DFT results

Within r²SCAN+rVV10, triclinic C6H6CdINO3 (P-1) is found to have a formation energy per atom of -0.48 eV/atom.
Within DFT (r2SCAN), orthorhombic LaY2Mg3Rh2Pt (Amm2) is found to have a Vzz at the La nucleus of -4.87 ×10²¹ V/m², an asymmetry parameter η of the La EFG tensor of 0.09, a magnitude of the La quadrupole coupling constant of 24.2 MHz, a frequency of the uppermost La NQR line of 5.19 MHz, a Vzz at the Y nucleus of -1.86 ×10²¹ V/m² and an asymmetry parameter η of the Y EFG tensor of 0.80.
Within r²SCAN+rVV10, monoclinic ordered Sr2PBr0.5Cl0.5 (P2/m) is found to have an E_hull of 9 meV atom⁻¹, an atomisation energy per atom of 4.11 eV/atom and a density ρ of 3.60 g/cm3.
Within DFT (r2SCAN), orthorhombic hafnium diarsenide (Pnma) is found to have an average Hf Bader charge of 1.77 e and an average As Bader charge of -0.88 e.
tetragonal scandium magnesium manganese carbide (Sc2MgMnC) (P4/mmm) was studied in DFT (r2SCAN), where its Sc 3d partial density of states at the Fermi level per eV per Sc atom equals 0.87, its Mn 3d partial density of states at the Fermi level per eV per Mn atom equals 0.54 and its C 2p partial density of states at the Fermi level per eV per C atom equals 0.082.
tetragonal barium tantalum phosphide (BaTaP) (P4/nmm) was studied in r²SCAN+rVV10, where its mean ε2 over 800–2500 nm (interband only, no Drude term) equals 17.
Within r²SCAN+rVV10, tetragonal lanthanum gold antimonide (La2Au2Sb) (P4/mbm) is found to have an optical reflectivity R at 450 nm of 49 %, an optical reflectivity R at 550 nm of 47 %, an optical reflectivity R at 633 nm of 57 % and an optical reflectivity R at 650 nm of 58 %.
orthorhombic Li4GeSe4 (Cmcm) was studied in DFT (r2SCAN), where its E_hull equals 40 meV atom⁻¹, its atomisation energy per atom equals 3.32 eV/atom and its density ρ equals 3.50 g/cm3.
tetragonal intermetallic Zr2TaZn (P4/mmm) was studied in DFT (r2SCAN), where its unscreened Drude plasma energy equals 4.95 eV, its smallest principal Drude plasma energy ħω_p equals 3.74 eV, its lowest volume plasmon energy Ep equals 17.43 eV, its solar absorptance at zero transmittance equals 40 %, its luminous transmittance of a 10 nm thick film equals 25 % and its width of the energy range where the principal components of Re ε differ in sign equals 0.00 eV.
orthorhombic intermetallic Ni2Cu3Ga (Cmcm) was studied in DFT (r2SCAN), where its Re εr at 633 nm wavelength equals -8.2 and its imaginary part of the dielectric function at 633 nm equals 18.
monoclinic cesium tantalum iodide (CsTaI6) (C2/c) was studied in r²SCAN+rVV10, where its Pugh's ratio B/G equals 1.64, its longitudinal wave velocity equals 2.13 km/s, its transverse elastic wave velocity vt equals 1.23 km/s, its mean sound velocity vm equals 1.37 km/s, its ΘD equals 119 K and its minimum lattice thermal conductivity equals 0.22 W m-1 K-1.
rhombohedral francium lithium palladium fluoride (Fr2LiPd3F12) (R-3m) was studied in DFT (r2SCAN), where its formation energy per atom equals -2.07 eV/atom.
Within DFT (r2SCAN), Ca8Pt2Sn (C2/m) is found to have a CIE L* of 77, a CIELAB a* (+ red, − green) of -1, a CIELAB yellow-blue coordinate b* of 9 and a CIELAB chroma C* of 9.
Within DFT (r2SCAN), ScTi2N (Cmmm) is found to have a plasma energy of 3.66 eV, an RMS Fermi velocity of 2.90 ×10⁵ m/s, a resistivity–mean free path product (ρλ) of 11.8 ×10⁻¹⁶ Ω m², a ħω_p,min of 3.08 eV, an ωp,max of 4.02 eV and an electrical resistivity times electron mean free path (ρ·λ) for transport along the best axis of 10.1 ×10⁻¹⁶ Ω m².
tetragonal intermetallic MgTaPd2 (P4/mmm) was studied in DFT (r2SCAN), where its imaginary part of the interband dielectric function at 3 eV equals 9.5 and its imaginary part of the interband dielectric function at 5 eV equals 8.5.
orthorhombic ordered In0.5Ga0.5Cl2 (Pnma) was studied in r²SCAN+SOC, where its spin-orbit-induced spin splitting in the valence band equals 0.00 meV, its coefficient α of the SOC-induced valence-band spin splitting equals 0.00 eV Å, its CB spin splitting equals 0.00 meV and its conduction-band spin-splitting constant α equals 0.00 eV Å.
Within r²SCAN+rVV10, orthorhombic ordered Ta0.5Nb0.5WS4 (Pmm2) is found to have a mean atomic volume of 18.9 Å3/atom.
Within DFT (r2SCAN), orthorhombic intermetallic NbNiPt2 (Pmmn) is found to have an imaginary part of the interband dielectric function at 3 eV of 30 and an imaginary part of the interband dielectric function at 5 eV of 11.
tetragonal intermetallic Sc2AuIn (P4/mmm) was studied in DFT (r2SCAN), where its Fermi-level DOS including spin-orbit effects equals 0.66 per eV per atom.
Within DFT (r2SCAN), Na3RhH6 (Pnma) is found to have an electron effective mass along b of 0.43 m₀, an effective mass of electrons along the crystallographic a axis of 0.61 m₀ and a c-axis electron effective mass of 1.2 m₀.
orthorhombic barium silver zirconium sulfide (BaAg2ZrS4) (I222) was studied in hybrid DFT (HSE06), where its calculated smallest direct band-gap energy Eg,dir equals 1.87 eV and its calculated band gap with SOC equals 1.59 eV.
Within r²SCAN+rVV10, Cu3Zn(OH)6Cl2 (P-3m1) is found to have a Pugh's ratio B/G of 2.02, a longitudinal wave velocity of 4.87 km/s, a transverse elastic wave velocity vt of 2.66 km/s, a mean sound velocity vm of 2.97 km/s, a ΘD of 402 K and a minimum lattice thermal conductivity of 1.2 W m-1 K-1.
monoclinic Cu2Ge(PO4)2(OH)2·4H2O (P21/c) was studied in hybrid DFT (HSE06), where its calculated VBM–CBM gap equals 4.65 eV.
monoclinic calcium platinum aluminum oxide (Ca2PtAlO6) (P21/c) was studied in DFT (r2SCAN), where its mean atomic volume equals 10.8 Å3/atom.
Within DFT (r2SCAN), tetragonal barium zinc gallium germanide (Ba2Zn4Ga3Ge) (P-4m2) is found to have a plasma energy of 4.61 eV, an RMS Fermi velocity of 6.37 ×10⁵ m/s, a resistivity–mean free path product (ρλ) of 15.4 ×10⁻¹⁶ Ω m², a ħω_p,min of 3.26 eV, an ωp,max of 5.16 eV and an electrical resistivity times electron mean free path (ρ·λ) for transport along the best axis of 12.3 ×10⁻¹⁶ Ω m².
Within DFT (r2SCAN), tetragonal lanthanum hafnium nitride (La4HfN5) (I4) is found to have a mean atomic volume of 17.1 Å3/atom.
Within r²SCAN+rVV10, BaPa2Se5 (I4/mcm) is found to have a magnetization M of 0.25 μB/atom.
Within DFT (r2SCAN), orthorhombic intermetallic CrAl2 (Pnma) is found to have a C11 of 210 GPa, a C12 of 81.2 GPa, a C13 of 17.8 GPa, a C22 of 159 GPa, a C23 of 64.4 GPa and a C33 of 208 GPa.
Within r²SCAN+U+rVV10, monoclinic caesium tetraiodoferrate(III) (P21/c) is found to have a C44 of 5.6 GPa, a C55 of 4.9 GPa, a C66 of 3.7 GPa, a C15 of 2.0 GPa, a C25 of 0.2 GPa and a C35 of -1.7 GPa.
trigonal lithium scandium arsenide (Li3ScAs2) (P-3m1) was studied in DFT (r2SCAN), where its mean atomic volume equals 15.9 Å3/atom.
Within r²SCAN+rVV10, monoclinic C16H18FN (C2) is found to have an electron density-of-states effective mass of 9.4 m₀, a CB effective density of states at 300 K of 7.3e+20 cm^-3, an energy difference between the first and second conduction bands of 0.01 eV, a mh* of 3.0 m₀, a hole density-of-states effective mass of 4.8 m₀ and a Nv at 300 K of 2.6e+20 cm^-3.
Within DFT (r2SCAN), orthorhombic scandium ruthenium germanide (Sc6Ru5Ge) (Immm) is found to have a volume-specific absorption cross-section σ_abs/V of a small sphere in H₂O (400–700 nm) of 15 μm²/μm³ and a volume-specific absorption cross-section σ_abs/V of a small sphere in H₂O (700–1350 nm) of 6.4 μm²/μm³.